Calculations on rhombohedral CoNiTi2O6 (space group R3, rhombohedral) with DFT-PBE yield a maximum local spin moment of 2.422 μ_B.